First-principles data

When a Ga atom (bonded to 4 O; 3.74 Å from the defect) at an O vacancy (charge 0; the missing O was bonded to 1 In, 2 Ga and 1 Zn; nearest metals Zn at 1.5 Å, Ga at 1.7 Å, Ga at 2.3 Å, In at 2.4 Å and Ga at 3.7 Å) in a-InGaZnO4 at a low density of 5.53 g/cm³ is calculated with HSE06 on r2SCAN geometries (remark: such values missed their lab check; a learned potential made the glass), the quadrupole coupling C_Q of ⁷¹Ga is 22.0 MHz.

We ran rev-vdW-DF2//r2SCAN+rVV10 on the reaction HF(g) → F(surface) + 1/2 H2(g) on clean Cu(111) surface after uptake of 6.1 F atoms/nm² (0.66 nm² slab cell) (remark: r2SCAN+rVV10 missed its lab check) and found that its mean reaction energy (from zero up to this coverage) is -0.09 eV.

When a free-standing 0.55 nm diameter [110] nanowire of dimolybdenum nitride (I41/amd, No. 141) (periodic Mo8N4 cell of 12 atoms, current parallel to the wire, at 300 K) is calculated with PBEsol on rescaled r2SCAN geometries (remark: not checked against measurements; partly reconstructed from the ideal cut; functionals differ widely on its moments; its moments gain little, and may vanish with more k-points), the ballistic conductance (Fermi level shifted by -0.2 eV) is 0.911 G₀, the ballistic conductance (Fermi level shifted by -0.1 eV) is 1.46 G₀, the ballistic conductance (Fermi level shifted by +0.1 eV) is 1.06 G₀ and the ballistic conductance (Fermi level shifted by +0.2 eV) is 0.867 G₀.

When the gas-phase reaction Al(CH2tBu)Cl2 → AlCl2 + CH2tBu is calculated with a collision-limit estimate on ωB97M-V//PBE0-D3(BJ) (remark: not checked against measurements), the log10 of an upper bound on the high-pressure rate constant in s⁻¹ (200 °C) is -18.4, the log10 of an upper bound on the high-pressure rate constant in s⁻¹ (300 °C) is -11.7 and the log10 of an upper bound on the high-pressure rate constant in s⁻¹ (400 °C) is -7.0.